Computed values

GGA-PBEsol predicts that PbCu4SiS4Se2 (Cm, no. 8) has a ΔH_f of -0.31 eV atom⁻¹.
PET-OMat-S (machine-learned potential) predicts that V3MgN (Pm-3m, no. 221) has a ΔH_f of -0.38 eV atom⁻¹.
HSE06 hybrid DFT predicts that TiCoNi2Ge2 (P4mm) (remark: doubtful) has a ΔH_f of -0.39 eV atom⁻¹.
DFT-LDA gives CdCu2SiSe4 (Ama2, no. 40) (remark: doubtful: it includes the strain energy of another functional's geometry) a ΔH_f of -0.24 eV atom⁻¹.
r2SCAN meta-GGA gives Sc4RhCo2Zn (R-3m) a ΔH_f of -0.48 eV atom⁻¹.
r2SCAN meta-GGA gives Cu5Ni6Rh (Immm, no. 71) (remark: doubtful) a ΔH_f of 0.06 eV atom⁻¹.
HSE06 hybrid DFT gives Ti2SiGeO8 (Pmma, no. 51) a ΔH_f of -2.71 eV atom⁻¹.
PET-OMat-S (machine-learned potential) gives HNiTe2 (Pmn21, no. 31) (remark: doubtful: it includes the strain energy of another functional's geometry) a ΔH_f of -0.03 eV atom⁻¹.
AM05 predicts that AlInPSb (P3m1, no. 156) has a ΔH_f of -0.11 eV atom⁻¹.
GGA-PBEsol predicts that Al5In2As6Sb (R3m, no. 160) has a ΔH_f of -0.29 eV atom⁻¹.
DFT-LDA gives Al7InN2Sb6 (Pmm2, no. 25) (remark: doubtful: it includes the strain energy of another functional's geometry) a ΔH_f of -0.15 eV atom⁻¹.
SCAN+rVV10 gives Nb2W3Ta2 (R-3m, no. 166) a ΔH_f of -0.06 eV atom⁻¹.